## Sr3Mg2 in P4/mmm
HISS results
computed band gap: 0.0 eV